PET-MAD-S 1.6 (machine-learned potential) run on KLiHgF6 (P312, No. 149) (remark: without LO-TO splitting) finished: ω_max(Γ) = 467 cm⁻¹
DFT (PBEsol) run on Zr2Ag4Zn3 (Fmmm, No. 69) (remark: without LO-TO splitting) finished: ω_max(Γ) = 277 cm⁻¹
PET-OMat-S (machine-learned potential) run on Zr3Ru2NiGa3 (P-62m, No. 189) (remark: without LO-TO splitting) finished: ω_max(Γ) = 224 cm⁻¹
DFT (PBEsol) run on Ta2MoCrN4 (P-6m2, No. 187) (remark: without LO-TO splitting) finished: ω_max(Γ) = 600 cm⁻¹
SevenNet-l3i5 (machine-learned potential) run on RhCoZnAl (F-43m, No. 216) (remark: without LO-TO splitting) finished: ω_max(Γ) = 282 cm⁻¹
Stillinger-Weber (force field) run on Cd2Zn3STe4 (R3m, No. 160) (remark: without LO-TO splitting) finished: ω_max(Γ) = 387 cm⁻¹
SevenNet-l3i5 (machine-learned potential) run on Ti3Zn2Ga (P4/mmm) (remark: without LO-TO splitting) finished: ω_max(Γ) = 264 cm⁻¹
EAM (force field) run on MoPt3Pd3 (P6_3/m, No. 176) (remark: without LO-TO splitting) finished: ω_max(Γ) = 189 cm⁻¹
MACE-MPA-0 (machine-learned potential) run on MgZr2Ti (P4/mmm, No. 123) (remark: without LO-TO splitting) finished: ω_max(Γ) = 223 cm⁻¹
DFT (PBEsol) run on Bi3Se3O (P6_3/m, No. 176) (remark: without LO-TO splitting) finished: ω_max(Γ) = 417 cm⁻¹
DFT (PBEsol) run on CaPd3Au2 (R-3m) (remark: without LO-TO splitting) finished: ω_max(Γ) = 234 cm⁻¹
PET-OMAD-S+D3(BJ) (machine-learned potential) run on Ga2TeS (C2/m) (remark: without LO-TO splitting) finished: ω_max(Γ) = 334 cm⁻¹
PET-MAD-S 1.6 (machine-learned potential) run on V4Mo (R-3m, No. 166) (remark: without LO-TO splitting) finished: ω_max(Γ) = 242 cm⁻¹
DFT (PBEsol) run on In5N2As2Sb (Cm, No. 8) (remark: without LO-TO splitting) finished: ω_max(Γ) = 490 cm⁻¹
DFT (PBEsol) run on WIr2Ga (P4/mmm) (remark: without LO-TO splitting) finished: ω_max(Γ) = 229 cm⁻¹
DFT (PBEsol) run on MgVGe (P4/nmm, No. 129) (remark: without LO-TO splitting) finished: ω_max(Γ) = 297 cm⁻¹
r2SCAN meta-GGA run on Mn4FePtNi4 (P4/m, No. 83) (remark: without LO-TO splitting) finished: ω_max(Γ) = 287 cm⁻¹
PET-OMAD-S (machine-learned potential) run on Ta5WRu4 (P4/mmm, No. 123) (remark: without LO-TO splitting) finished: ω_max(Γ) = 206 cm⁻¹
DFT (PBEsol) run on Hf4MoGe3 (I4/mcm, No. 140) (remark: without LO-TO splitting) finished: ω_max(Γ) = 274 cm⁻¹
PET-OMat-S (machine-learned potential) run on Y3AgAl3Ge2 (P-62m, No. 189) (remark: without LO-TO splitting) finished: ω_max(Γ) = 270 cm⁻¹
DFT (PBEsol) run on Ba5Mg4In4 (C2/m, No. 12) (remark: doubtful: it relaxed to a cell whose proportions differ from the given one's by over 8%; without LO-TO splitting) finished: ω_max(Γ) = 206 cm⁻¹
DFT (PBEsol) run on TlAuI6 (C2/m, No. 12) (remark: without LO-TO splitting) finished: ω_max(Γ) = 191 cm⁻¹
DFT (PBEsol) run on V2PdAgS4 (P-3m1, No. 164) (remark: without LO-TO splitting) finished: ω_max(Γ) = 532 cm⁻¹
SevenNet-0+D3(BJ) (machine-learned potential) run on MgAg2SiSSe3 (Cm, No. 8) (remark: without LO-TO splitting) finished: ω_max(Γ) = 434 cm⁻¹
MACE-MPA-0 (machine-learned potential) run on Sc6FeZn5 (Immm, No. 71) (remark: without LO-TO splitting) finished: ω_max(Γ) = 204 cm⁻¹
MACE-MPA-0 (machine-learned potential) run on Sc4Ge2O (I4/mmm, No. 139) (remark: without LO-TO splitting) finished: ω_max(Γ) = 517 cm⁻¹
DFT (PBEsol) run on Hf6VZn5 (Cmmm, No. 65) (remark: without LO-TO splitting) finished: ω_max(Γ) = 200 cm⁻¹
DFT (PBEsol) run on HfTa2Mn3 (P4/mmm, No. 123) (remark: without LO-TO splitting) finished: ω_max(Γ) = 285 cm⁻¹
DFT (PBEsol) run on Ti3In3Al2 (P-62m, No. 189) (remark: without LO-TO splitting) finished: ω_max(Γ) = 323 cm⁻¹
MACE-MPA-0 (machine-learned potential) run on CoRuP2 (P2_1/m, No. 11) (remark: without LO-TO splitting) finished: ω_max(Γ) = 409 cm⁻¹
DFT (PBEsol) run on Mn4FeAl5 (P4/mmm) (remark: without LO-TO splitting) finished: ω_max(Γ) = 359 cm⁻¹
DFT (PBEsol) run on Cu7Al3 (C2/m, No. 12) (remark: without LO-TO splitting) finished: ω_max(Γ) = 326 cm⁻¹